Relaxed structures from a DFT study of OH adsorbed on Mo(110) precovered with 2.3 acac per nm²

They can include metastable forms and reference structures, such as a clean host or a free molecule. Learned potentials proposed many of the starting structures, and made any amorphous part.

A slab (C20H29Mo100O9), relaxed in rev-vdW-DF2 with the first 50 atoms held:
158
Lattice="13.6343 0 0 -4.5448 12.8545 0 0 0 25" pbc="T T F"
Mo 0 0 6
Mo 2.727 0 6
Mo 5.454 0 6
Mo 8.181 0 6
Mo 10.907 0 6
Mo -0.909 2.571 6
Mo 1.818 2.571 6
Mo 4.545 2.571 6
Mo 7.272 2.571 6
Mo 9.998 2.571 6
Mo -1.818 5.142 6
Mo 0.909 5.142 6
Mo 3.636 5.142 6
Mo 6.363 5.142 6
Mo 9.089 5.142 6
Mo -2.727 7.713 6
Mo 0 7.713 6
Mo 2.727 7.713 6
Mo 5.454 7.713 6
Mo 8.181 7.713 6
Mo -3.636 10.284 6
Mo -0.909 10.284 6
Mo 1.818 10.284 6
Mo 4.545 10.284 6
Mo 7.272 10.284 6
Mo 0.909 1.286 8.226
Mo 3.636 1.286 8.226
Mo 6.363 1.286 8.226
Mo 9.089 1.286 8.226
Mo 11.816 1.286 8.226
Mo 0 3.856 8.226
Mo 2.727 3.856 8.226
Mo 5.454 3.856 8.226
Mo 8.181 3.856 8.226
Mo 10.907 3.856 8.226
Mo -0.909 6.427 8.226
Mo 1.818 6.427 8.226
Mo 4.545 6.427 8.226
Mo 7.272 6.427 8.226
Mo 9.999 6.427 8.226
Mo -1.818 8.998 8.226
Mo 0.909 8.998 8.226
Mo 3.636 8.998 8.226
Mo 6.363 8.998 8.226
Mo 9.089 8.998 8.226
Mo -2.727 11.569 8.226
Mo 0 11.569 8.226
Mo 2.727 11.569 8.226
Mo 5.454 11.569 8.226
Mo 8.181 11.569 8.226
Mo -0.902 2.61 10.429
Mo 4.57 2.581 10.433
Mo 3.645 5.118 10.407
Mo 9.082 5.127 10.444
Mo 11.808 5.147 10.418
Mo 8.212 7.744 10.425
Mo -0.896 10.301 10.413
Mo 1.845 10.287 10.449
Mo 4.563 10.278 10.426
Mo 5.445 0.012 10.466
Mo 1.813 2.545 10.482
Mo 7.274 2.566 10.457
Mo 9.994 2.559 10.468
Mo 6.346 5.146 10.476
Mo 0.912 5.156 10.458
Mo -2.728 7.716 10.477
Mo -0.021 7.735 10.469
Mo 2.73 7.725 10.46
Mo 5.451 7.702 10.484
Mo -3.608 10.3 10.479
Mo 7.305 10.284 10.461
Mo 3.62 12.836 10.455
Mo 6.368 12.849 10.471
Mo 9.076 12.846 10.48
Mo -1.835 12.853 10.488
Mo 1.828 6.395 12.536
Mo 11.82 1.263 12.64
Mo -0.057 3.826 12.629
Mo 2.691 3.825 12.607
Mo 8.158 3.843 12.587
Mo 10.893 3.826 12.629
Mo -0.993 6.33 12.645
Mo 7.306 6.411 12.613
Mo 9.985 6.413 12.607
Mo 6.31 8.882 12.621
Mo 0.87 8.961 12.622
Mo 2.821 11.472 12.599
Mo 0.056 11.573 12.583
Mo 5.402 11.579 12.607
Mo 9.037 1.223 12.661
Mo 0.837 1.34 12.666
Mo 6.283 1.267 12.666
Mo 3.682 1.366 12.707
Mo 5.538 3.839 12.66
Mo 4.38 6.337 12.671
Mo 3.633 8.962 12.692
Mo 9.087 9 12.655
Mo -1.787 9.084 12.701
Mo 8.121 11.45 12.688
Mo -2.632 11.641 12.655
O 0.528 7.302 14.033
O 2.01 0.403 14.138
O 9.462 2.952 14.079
O 1.555 12.374 14.06
O 0.551 2.761 14.349
O 5.264 5.281 14.288
O 3.983 7.716 14.343
O 9.547 7.736 14.318
O 6.8 11.584 14.33
C 10.633 0.99 14.475
C 10.743 2.461 14.54
C -1.712 7.753 14.463
C -0.358 8.343 14.524
C 11.745 0.044 14.627
C 1.762 3.414 14.65
C 6.449 5.967 14.624
C 6.42 7.444 14.593
C 5.225 8.336 14.604
C -2.955 8.511 14.636
H 9.612 0.576 14.742
C 2.96 2.574 14.715
H -1.763 6.647 14.722
C 3.066 1.112 14.76
H 1.675 12.288 15.023
H 7.253 7.861 15.173
H 3.783 3.049 15.263
H 7.382 4.232 15.512
H 0.788 5.155 15.485
H 11.09 4.286 15.635
H 1.252 9.306 15.597
H 4.324 10.008 15.626
C 1.611 4.466 15.726
C 7.225 5.3 15.735
H 9.44 9.902 15.698
H -0.641 12.211 15.66
H 8.965 12.223 15.656
C 12.708 0.11 15.789
C 11.221 3.201 15.768
H 2.534 5.059 15.821
C 0.211 8.989 15.769
C 5.139 9.284 15.781
C -3.218 9.408 15.822
C 3.675 0.4 15.929
H 13.181 1.097 15.859
H 12.289 3.014 15.935
H 8.205 5.778 15.866
H 6.073 9.848 15.9
H -2.456 10.193 15.918
H -0.377 9.873 16.047
H 4.6 0.906 16.241
H 0.199 8.276 16.613
H 10.648 2.882 16.657
H 1.396 3.988 16.701
H 6.662 5.377 16.685
H 4.937 8.711 16.705
H 7.634 12.746 16.735
H 2.981 0.392 16.79
H 10.393 8.818 16.758

A slab (C20H29Mo100O9), relaxed in rev-vdW-DF2 with the first 50 atoms held:
158
Lattice="13.6343 0 0 -4.5448 12.8545 0 0 0 25" pbc="T T F"
Mo 0 0 6
Mo 2.727 0 6
Mo 5.454 0 6
Mo 8.181 0 6
Mo 10.907 0 6
Mo -0.909 2.571 6
Mo 1.818 2.571 6
Mo 4.545 2.571 6
Mo 7.272 2.571 6
Mo 9.998 2.571 6
Mo -1.818 5.142 6
Mo 0.909 5.142 6
Mo 3.636 5.142 6
Mo 6.363 5.142 6
Mo 9.089 5.142 6
Mo -2.727 7.713 6
Mo 0 7.713 6
Mo 2.727 7.713 6
Mo 5.454 7.713 6
Mo 8.181 7.713 6
Mo -3.636 10.284 6
Mo -0.909 10.284 6
Mo 1.818 10.284 6
Mo 4.545 10.284 6
Mo 7.272 10.284 6
Mo 0.909 1.286 8.226
Mo 3.636 1.286 8.226
Mo 6.363 1.286 8.226
Mo 9.089 1.286 8.226
Mo 11.816 1.286 8.226
Mo 0 3.856 8.226
Mo 2.727 3.856 8.226
Mo 5.454 3.856 8.226
Mo 8.181 3.856 8.226
Mo 10.907 3.856 8.226
Mo -0.909 6.427 8.226
Mo 1.818 6.427 8.226
Mo 4.545 6.427 8.226
Mo 7.272 6.427 8.226
Mo 9.999 6.427 8.226
Mo -1.818 8.998 8.226
Mo 0.909 8.998 8.226
Mo 3.636 8.998 8.226
Mo 6.363 8.998 8.226
Mo 9.089 8.998 8.226
Mo -2.727 11.569 8.226
Mo 0 11.569 8.226
Mo 2.727 11.569 8.226
Mo 5.454 11.569 8.226
Mo 8.181 11.569 8.226
Mo 0.028 0.022 10.431
Mo 7.282 2.6 10.427
Mo 0.883 5.144 10.409
Mo -1.821 5.169 10.435
Mo 6.341 5.179 10.443
Mo 5.449 7.716 10.44
Mo -0.919 10.272 10.445
Mo 1.836 10.323 10.424
Mo -1.812 12.849 10.416
Mo 5.457 0.003 10.479
Mo 8.186 0.029 10.471
Mo 10.016 2.548 10.484
Mo 1.823 2.58 10.462
Mo 4.565 2.56 10.469
Mo 12.702 2.561 10.485
Mo 3.644 5.146 10.467
Mo 9.094 5.149 10.461
Mo 0.01 7.697 10.475
Mo 2.722 7.705 10.488
Mo 8.169 7.693 10.451
Mo 10.9 7.709 10.463
Mo 4.531 10.315 10.46
Mo 7.262 10.288 10.464
Mo 9.991 10.276 10.468
Mo 6.359 12.837 10.473
Mo 8.102 3.848 12.489
Mo 2.681 3.855 12.543
Mo 0.892 1.224 12.628
Mo 3.573 1.183 12.647
Mo -0.032 3.825 12.608
Mo 5.424 3.813 12.635
Mo 3.549 8.91 12.619
Mo -1.809 8.979 12.589
Mo 0.888 9.023 12.612
Mo 6.391 8.965 12.594
Mo 9.054 8.967 12.622
Mo -2.752 11.565 12.628
Mo -0.011 11.556 12.604
Mo 8.153 11.567 12.641
Mo 6.426 1.332 12.714
Mo 9.139 1.339 12.653
Mo 11.88 1.25 12.666
Mo 10.89 3.975 12.713
Mo 1.789 6.249 12.673
Mo 9.996 6.339 12.688
Mo 4.531 6.405 12.697
Mo -0.945 6.507 12.661
Mo 7.21 6.5 12.655
Mo 5.36 11.487 12.689
Mo 2.723 11.567 12.657
O 3.97 2.925 14.041
O 10.591 2.041 14.136
O -3.108 9.898 14.063
O -0.328 1.485 14.337
O 3.227 6.327 14.338
O 8.591 6.494 14.314
O 0.505 6.726 14.296
O 5.923 10.283 14.324
O 1.377 11.575 14.32
C 5.141 0.966 14.472
C 5.244 2.439 14.541
C 8.289 10.353 14.481
C 9.641 10.948 14.531
C 6.272 0.046 14.638
C 3.4 7.703 14.603
C 0.76 8.071 14.628
C 2.163 8.534 14.596
C 7.031 11.102 14.62
H 4.118 0.546 14.728
C -0.138 2.847 14.651
C 12.293 3.675 14.734
C 10.889 3.271 14.759
H 8.232 9.271 14.78
H 8.623 5.693 14.872
H 2.281 9.458 15.176
H -1.179 4.611 15.281
H 1.83 2.518 15.485
H -1.187 8.378 15.514
H 8.921 3.523 15.573
H 5.606 4.273 15.628
H 5.282 7.4 15.618
H -2.38 11.88 15.621
H 5.807 12.542 15.648
C 0.904 3.061 15.728
C -0.129 8.587 15.735
H 3.462 12.204 15.691
C 7.211 0.1 15.82
C 5.647 3.185 15.794
H 1.148 4.13 15.824
C 4.33 7.932 15.775
C -3.446 11.642 15.758
C 6.772 12.03 15.782
H 7.691 1.083 15.916
C 9.973 3.626 15.891
H 4.557 9 15.893
H -0.004 9.672 15.861
H -3.978 12.587 15.931
H 7.547 12.803 15.855
H 6.672 2.924 16.087
H 10.154 4.659 16.221
H 4.966 2.931 16.627
H -3.551 10.993 16.647
H 0.528 2.695 16.703
H 3.861 7.553 16.702
H 0.132 8.088 16.688
H 6.738 11.458 16.728
H 10.135 2.957 16.758
H 2.124 12.731 16.758

A slab (C20H29Mo100O9), relaxed in rev-vdW-DF2 with the first 50 atoms held:
158
Lattice="13.6343 0 0 -4.5448 12.8545 0 0 0 25" pbc="T T F"
Mo 0 0 6
Mo 2.727 0 6
Mo 5.454 0 6
Mo 8.181 0 6
Mo 10.907 0 6
Mo -0.909 2.571 6
Mo 1.818 2.571 6
Mo 4.545 2.571 6
Mo 7.272 2.571 6
Mo 9.998 2.571 6
Mo -1.818 5.142 6
Mo 0.909 5.142 6
Mo 3.636 5.142 6
Mo 6.363 5.142 6
Mo 9.089 5.142 6
Mo -2.727 7.713 6
Mo 0 7.713 6
Mo 2.727 7.713 6
Mo 5.454 7.713 6
Mo 8.181 7.713 6
Mo -3.636 10.284 6
Mo -0.909 10.284 6
Mo 1.818 10.284 6
Mo 4.545 10.284 6
Mo 7.272 10.284 6
Mo 0.909 1.286 8.226
Mo 3.636 1.286 8.226
Mo 6.363 1.286 8.226
Mo 9.089 1.286 8.226
Mo 11.816 1.286 8.226
Mo 0 3.856 8.226
Mo 2.727 3.856 8.226
Mo 5.454 3.856 8.226
Mo 8.181 3.856 8.226
Mo 10.907 3.856 8.226
Mo -0.909 6.427 8.226
Mo 1.818 6.427 8.226
Mo 4.545 6.427 8.226
Mo 7.272 6.427 8.226
Mo 9.999 6.427 8.226
Mo -1.818 8.998 8.226
Mo 0.909 8.998 8.226
Mo 3.636 8.998 8.226
Mo 6.363 8.998 8.226
Mo 9.089 8.998 8.226
Mo -2.727 11.569 8.226
Mo 0 11.569 8.226
Mo 2.727 11.569 8.226
Mo 5.454 11.569 8.226
Mo 8.181 11.569 8.226
Mo -0.897 2.607 10.418
Mo 4.574 2.583 10.428
Mo 3.651 5.122 10.405
Mo 9.073 5.135 10.449
Mo 0.922 5.156 10.448
Mo 11.802 5.151 10.415
Mo 8.206 7.734 10.423
Mo -0.903 10.298 10.409
Mo 1.819 10.291 10.439
Mo 7.283 10.293 10.446
Mo 5.447 0.012 10.469
Mo 1.828 2.542 10.478
Mo 7.278 2.57 10.459
Mo 9.995 2.561 10.463
Mo 6.35 5.152 10.484
Mo -2.71 7.696 10.477
Mo -0.023 7.716 10.484
Mo 2.72 7.726 10.47
Mo 5.457 7.692 10.504
Mo -3.63 10.289 10.457
Mo 4.559 10.254 10.455
Mo -1.828 12.848 10.474
Mo 3.623 12.832 10.453
Mo 6.362 12.845 10.472
Mo 9.08 12.848 10.471
Mo 0.849 1.324 12.649
Mo 11.826 1.261 12.631
Mo -0.061 3.826 12.584
Mo 10.909 3.807 12.597
Mo 2.72 3.855 12.617
Mo 8.178 3.862 12.599
Mo 1.826 6.366 12.572
Mo 10.017 6.498 12.639
Mo 3.57 8.976 12.636
Mo 9.06 9.047 12.558
Mo 2.817 11.493 12.601
Mo 0.075 11.562 12.593
Mo 5.407 11.575 12.613
Mo 9.045 1.218 12.663
Mo 6.296 1.273 12.659
Mo 3.691 1.37 12.694
Mo 5.547 3.849 12.658
Mo -0.937 6.282 12.699
Mo 4.402 6.359 12.704
Mo 7.403 6.411 12.666
Mo 6.379 8.895 12.674
Mo 0.868 8.993 12.712
Mo -1.844 9.13 12.654
Mo 8.12 11.481 12.688
Mo -2.639 11.607 12.652
O 2.004 0.375 14.124
O 9.473 2.963 14.071
O 0.526 6.828 14.148
O 1.562 12.396 14.068
O 0.597 2.759 14.291
O 5.334 5.296 14.283
O -2.23 6.804 14.307
O 4.254 7.837 14.257
O 6.804 11.6 14.333
C 10.649 1.01 14.477
C 10.761 2.481 14.52
C 11.755 0.057 14.629
C 1.805 3.393 14.65
C 3.075 1.067 14.742
C 2.994 2.531 14.695
C 6.545 5.912 14.676
C 0.547 8.123 14.73
C -2.1 8.166 14.663
C 5.511 8.361 14.671
H 9.627 0.602 14.75
C 6.587 7.368 14.75
C -0.774 8.74 14.801
H 1.697 12.304 15.027
H 9.463 8.412 15.248
H 3.82 2.986 15.256
H 7.439 7.72 15.34
H -0.779 9.671 15.377
H 7.383 4.073 15.451
H 11.2 4.339 15.538
H 0.8 5.041 15.624
C 10.475 8.608 15.647
H 4.642 10.1 15.6
H -0.656 12.153 15.647
C 11.269 3.254 15.714
C 7.277 5.13 15.743
H 2.45 7.825 15.703
H 8.958 12.202 15.661
C 12.722 0.113 15.788
H 13.219 1.089 15.849
C 1.631 4.348 15.808
C 5.37 9.308 15.838
C 3.666 0.345 15.914
H 12.324 3.016 15.898
H 8.282 5.541 15.914
C 1.452 8.22 15.932
H -3.081 9.683 15.859
H 2.546 4.939 15.961
H 6.33 9.792 16.061
H 4.592 0.841 16.24
H 1.563 9.272 16.234
H 10.676 3.001 16.613
H 10.579 8.045 16.595
H 1.421 3.779 16.735
H 6.711 5.171 16.694
H 5.024 8.761 16.735
H 7.644 12.771 16.737
H 2.961 0.341 16.767
H 1.025 7.66 16.786

A slab (C20H29Mo100O9), relaxed in rev-vdW-DF2 with the first 50 atoms held:
158
Lattice="13.6343 0 0 -4.5448 12.8545 0 0 0 25" pbc="T T F"
Mo 0 0 6
Mo 2.727 0 6
Mo 5.454 0 6
Mo 8.181 0 6
Mo 10.907 0 6
Mo -0.909 2.571 6
Mo 1.818 2.571 6
Mo 4.545 2.571 6
Mo 7.272 2.571 6
Mo 9.998 2.571 6
Mo -1.818 5.142 6
Mo 0.909 5.142 6
Mo 3.636 5.142 6
Mo 6.363 5.142 6
Mo 9.089 5.142 6
Mo -2.727 7.713 6
Mo 0 7.713 6
Mo 2.727 7.713 6
Mo 5.454 7.713 6
Mo 8.181 7.713 6
Mo -3.636 10.284 6
Mo -0.909 10.284 6
Mo 1.818 10.284 6
Mo 4.545 10.284 6
Mo 7.272 10.284 6
Mo 0.909 1.286 8.226
Mo 3.636 1.286 8.226
Mo 6.363 1.286 8.226
Mo 9.089 1.286 8.226
Mo 11.816 1.286 8.226
Mo 0 3.856 8.226
Mo 2.727 3.856 8.226
Mo 5.454 3.856 8.226
Mo 8.181 3.856 8.226
Mo 10.907 3.856 8.226
Mo -0.909 6.427 8.226
Mo 1.818 6.427 8.226
Mo 4.545 6.427 8.226
Mo 7.272 6.427 8.226
Mo 9.999 6.427 8.226
Mo -1.818 8.998 8.226
Mo 0.909 8.998 8.226
Mo 3.636 8.998 8.226
Mo 6.363 8.998 8.226
Mo 9.089 8.998 8.226
Mo -2.727 11.569 8.226
Mo 0 11.569 8.226
Mo 2.727 11.569 8.226
Mo 5.454 11.569 8.226
Mo 8.181 11.569 8.226
Mo 2.736 0.003 10.429
Mo 10.931 0.018 10.432
Mo 1.811 2.554 10.444
Mo 12.725 2.559 10.429
Mo -1.796 5.144 10.424
Mo 6.382 5.168 10.433
Mo -2.721 7.694 10.404
Mo 2.726 7.707 10.439
Mo 5.446 7.715 10.418
Mo 1.845 10.309 10.421
Mo -4.514 12.846 10.438
Mo 8.207 0.008 10.469
Mo 4.554 2.568 10.475
Mo 7.264 2.554 10.468
Mo 9.975 2.574 10.484
Mo 0.912 5.136 10.491
Mo 3.631 5.141 10.471
Mo 9.091 5.118 10.476
Mo -0.019 7.711 10.498
Mo 8.187 7.716 10.467
Mo -3.636 10.291 10.469
Mo -0.917 10.275 10.484
Mo 4.547 10.286 10.478
Mo 7.252 10.296 10.47
Mo 0.942 12.853 10.453
Mo 11.876 1.277 12.537
Mo 9.098 8.953 12.542
Mo 0.933 1.256 12.569
Mo 3.598 1.274 12.606
Mo 0.015 3.806 12.644
Mo 5.496 3.82 12.65
Mo 11.02 3.858 12.63
Mo 1.84 6.425 12.637
Mo 4.535 6.364 12.634
Mo 7.229 6.39 12.606
Mo 10.011 6.355 12.627
Mo 6.283 8.9 12.645
Mo 0.944 8.993 12.627
Mo 3.624 8.974 12.601
Mo -0.058 11.471 12.598
Mo 8.143 11.548 12.641
Mo 2.73 11.553 12.65
Mo 6.317 1.16 12.684
Mo 9.143 1.355 12.656
Mo 2.746 3.727 12.667
Mo 8.136 3.862 12.688
Mo -0.922 6.497 12.676
Mo -1.976 8.926 12.689
Mo -2.72 11.551 12.698
Mo 5.475 11.637 12.707
O 0.33 5.454 14.03
O 7.811 9.876 14.036
O 3.134 5.473 14.108
O 5.006 1.268 14.328
O 9.113 2.831 14.269
O 7.946 5.34 14.298
O -1.077 7.939 14.344
O -2.406 10.314 14.345
O 3.187 10.291 14.32
C 4.315 3.527 14.488
C 4.434 4.998 14.544
C 5.565 10.309 14.47
C 6.918 10.9 14.543
C 5.424 2.578 14.633
C 0.044 10.122 14.562
C -1.185 10.968 14.598
C 4.319 11.065 14.64
C 10.294 3.473 14.691
C 9.201 5.88 14.672
C 0.106 8.641 14.653
H 5.511 9.201 14.719
H 3.301 3.121 14.781
C 10.29 4.92 14.785
H 0.295 5.532 15.002
H 0.861 10.576 15.137
H 11.28 1.653 15.296
H 11.154 5.312 15.333
H 8.341 7.69 15.477
H 4.787 6.826 15.631
H 8.513 11.872 15.635
H -2.134 12.607 15.636
H 7.177 1.896 15.686
C 11.079 2.664 15.692
C 9.096 6.937 15.748
H 1.246 7.07 15.674
H 3.077 12.455 15.698
C 6.365 2.626 15.811
C 4.931 5.742 15.762
C 0.875 8.092 15.835
C 7.482 11.521 15.801
C -1.292 11.911 15.777
C 4.054 11.964 15.825
H 12.048 3.134 15.913
H 6.83 3.615 15.909
H 6.004 5.566 15.906
H 10.06 7.454 15.875
H -0.376 12.505 15.89
H 4.812 12.751 15.921
H 1.757 8.719 16.028
H 6.877 12.379 16.118
H 10.509 2.559 16.636
H 7.492 10.776 16.619
H 5.814 2.391 16.741
H 4.382 5.418 16.666
H 8.81 6.482 16.716
H 0.234 8.1 16.737
H -1.467 11.328 16.7
H 4.03 11.375 16.762

A slab (C20H28Mo100O8), relaxed in rev-vdW-DF2 with the first 50 atoms held:
156
Lattice="13.6343 0 0 -4.5448 12.8545 0 0 0 25" pbc="T T F"
Mo 0 0 6
Mo 2.727 0 6
Mo 5.454 0 6
Mo 8.181 0 6
Mo 10.907 0 6
Mo -0.909 2.571 6
Mo 1.818 2.571 6
Mo 4.545 2.571 6
Mo 7.272 2.571 6
Mo 9.998 2.571 6
Mo -1.818 5.142 6
Mo 0.909 5.142 6
Mo 3.636 5.142 6
Mo 6.363 5.142 6
Mo 9.089 5.142 6
Mo -2.727 7.713 6
Mo 0 7.713 6
Mo 2.727 7.713 6
Mo 5.454 7.713 6
Mo 8.181 7.713 6
Mo -3.636 10.284 6
Mo -0.909 10.284 6
Mo 1.818 10.284 6
Mo 4.545 10.284 6
Mo 7.272 10.284 6
Mo 0.909 1.286 8.226
Mo 3.636 1.286 8.226
Mo 6.363 1.286 8.226
Mo 9.089 1.286 8.226
Mo 11.816 1.286 8.226
Mo 0 3.856 8.226
Mo 2.727 3.856 8.226
Mo 5.454 3.856 8.226
Mo 8.181 3.856 8.226
Mo 10.907 3.856 8.226
Mo -0.909 6.427 8.226
Mo 1.818 6.427 8.226
Mo 4.545 6.427 8.226
Mo 7.272 6.427 8.226
Mo 9.999 6.427 8.226
Mo -1.818 8.998 8.226
Mo 0.909 8.998 8.226
Mo 3.636 8.998 8.226
Mo 6.363 8.998 8.226
Mo 9.089 8.998 8.226
Mo -2.727 11.569 8.226
Mo 0 11.569 8.226
Mo 2.727 11.569 8.226
Mo 5.454 11.569 8.226
Mo 8.181 11.569 8.226
Mo 5.451 0.008 10.449
Mo -0.891 2.602 10.421
Mo 4.567 2.578 10.423
Mo 3.65 5.123 10.407
Mo 9.076 5.135 10.449
Mo 11.806 5.151 10.414
Mo 8.204 7.732 10.421
Mo -3.632 10.287 10.45
Mo -0.895 10.305 10.424
Mo 1.825 10.289 10.421
Mo 7.282 10.292 10.445
Mo 3.636 12.829 10.439
Mo 2.706 0.004 10.479
Mo 1.831 2.541 10.483
Mo 7.282 2.562 10.463
Mo 10.001 2.563 10.466
Mo 6.349 5.149 10.484
Mo 0.926 5.151 10.453
Mo -2.708 7.697 10.477
Mo -0.02 7.715 10.493
Mo 2.717 7.728 10.482
Mo 5.455 7.694 10.506
Mo 4.553 10.257 10.468
Mo 6.361 12.846 10.48
Mo 9.079 12.846 10.467
Mo 0.079 11.531 12.537
Mo 6.353 1.27 12.595
Mo 11.829 1.261 12.633
Mo -0.051 3.816 12.58
Mo 2.743 3.838 12.625
Mo 10.92 3.806 12.598
Mo 8.189 3.873 12.594
Mo 1.823 6.356 12.58
Mo 10.018 6.5 12.638
Mo 3.57 8.984 12.642
Mo 9.06 9.04 12.557
Mo 2.756 11.542 12.579
Mo 5.41 11.562 12.613
Mo 9.025 1.2 12.695
Mo 0.87 1.302 12.655
Mo 3.772 1.324 12.691
Mo 5.538 3.869 12.656
Mo -0.934 6.278 12.697
Mo 4.41 6.36 12.703
Mo 7.401 6.415 12.668
Mo 6.375 8.903 12.674
Mo 0.877 9.016 12.74
Mo -1.846 9.125 12.657
Mo 8.126 11.481 12.686
Mo -2.689 11.598 12.66
O 9.473 2.956 14.065
O 2.003 0.327 14.15
O 0.526 6.789 14.164
O 0.656 2.752 14.273
O 5.348 5.305 14.284
O -2.228 6.807 14.302
O 4.255 7.839 14.254
O 6.805 11.596 14.332
C 10.645 1.004 14.476
C 10.763 2.475 14.514
C 11.753 0.054 14.629
C 3.094 1.005 14.733
C 3.032 2.458 14.741
C 1.877 3.354 14.658
C 6.554 5.925 14.682
C 0.56 8.09 14.73
C -2.09 8.169 14.657
C 5.507 8.367 14.673
H 9.624 0.599 14.761
C 6.589 7.381 14.752
C -0.751 8.732 14.784
H 3.867 2.893 15.303
H 7.44 7.739 15.34
H 9.486 8.414 15.282
H -0.744 9.659 15.367
H 7.4 4.09 15.461
H 11.207 4.338 15.523
H -0.496 12.072 15.451
H 0.887 5.021 15.615
H 4.619 10.097 15.605
C 11.275 3.253 15.704
H 2.451 7.779 15.72
C 10.505 8.611 15.662
H 8.956 12.2 15.661
C 12.72 0.111 15.787
C 3.803 0.233 15.806
H 13.218 1.087 15.847
C 1.703 4.314 15.812
C 7.287 5.147 15.751
C 5.358 9.314 15.839
H 12.331 3.015 15.886
H 8.29 5.564 15.923
C 1.457 8.191 15.937
H -3.047 9.687 15.869
H 2.626 4.891 15.976
H 4.742 0.732 16.08
H 6.313 9.809 16.06
H 1.579 9.246 16.225
H 10.684 3.005 16.605
H 10.629 8.052 16.609
H 3.168 0.146 16.709
H 1.473 3.753 16.739
H 6.72 5.186 16.701
H 5.022 8.764 16.737
H 7.641 12.772 16.736
H 1.016 7.645 16.793
